## M-phase (P21/c) ZrO2 (001) film with 6 layers of metal ions and vacuum on both sides, 2×1, bare, 1 Al for Zr and 1 interstitial H per cell (54 Å²), dopants in the cation layer just beneath the outermost one
PBEsol on r2SCAN+rVV10 geometries results
remark: not checked against measurements
energy to incorporate Al from α-Al₂O₃ and H2O while expelling monoclinic ZrO2: 0.028 eV per Al
change in the vacuum level difference across the slab relative to the undoped slab (surface closer to the dopants minus surface farther away): -0.11 eV

## H2* + F* → HF* + H* at the (110) facet of RhAl terminated by both Al and Rh, with 9.9 F per nm² already preadsorbed, cell cross-section 1.01 nm^2
RPBE//rev-vdW-DF2 results
remark: not checked against measurements; the surface itself rearranges; it may split as it lands; the layer rearranges into a lower form than its reference; the layer has a lower arrangement that the search missed; the search may have missed a lower arrangement of the layer; may include a further rebuilding of the surface
ΔrE for separately adsorbed species: 0.03 eV

## the gas-phase dissociation Sc(iPr)Cl2 → ScCl2 + iPr
r2SCAN-D4//ωB97X-D3(BJ) results
remark: not checked against measurements
0 K bond dissociation energy: 2.62 eV

## adsorbed I atom on Si-terminated tetragonal WSi2(112) in the presence of preadsorbed O (14.5 atoms nm⁻²), cell cross-section 1.24 nm^2
rev-vdW-DF2 results
remark: the surface itself rearranges; the layer rearranges into a lower form than its reference; may include a further rebuilding of the surface
Bader charge on the adsorbate (net): -0.42 e
work function shift upon adsorption: 0.22 eV
harmonic ν_max of the adsorbate: 140 cm^-1